Crystal	Symmetry	System	Theory	Remark	Result
Zr4I4BrCl3	P1	-	r2SCAN+D3(BJ)-ATM	doubtful	effective mass of electrons 0.90 m₀
WIrO6	Fm-3m	W-site Mo, 1 out of 4	DFT (PBEsol)	doubtful	spin polarization near the Fermi level 9.15 %; total spin magnetic moment of the cell 4.745 μB; highest spin magnetic moment among all atomic sites 0.439 μB
PtNi3(100)	I4/mmm	thickness t = 5.4 Å	DFT (PBEsol)	-	specific surface energy 2.54 J/m2
TiNb2Al2	P4/mbm	neutral interstitial H atom, supercell size: 30 atoms	HLE17	-	density of states within about 0.4 eV of the Fermi energy 0.773 states/eV per atom
ZrCoNiSn(110)	F-43m	thickness t = 6.6 Å	hybrid DFT (HSE06)	-	density of states within about 0.2 eV of the Fermi energy 0.559 states/eV per atom
BaPtZn3	Cmc21	-	DFT (PBEsol)	-	density of states within about 0.2 eV of the Fermi energy 0.559 states/eV per atom
Ag3SF2	Immm	-	DFT (r2SCAN)	-	cell volume per atom 15.9 Å³ per atom
Ti6C2O(001)	P42/mnm	thickness t = 9.2 Å	HSEsol	doubtful: it includes the strain energy of another functional's geometry	specific surface energy 3.53 J/m2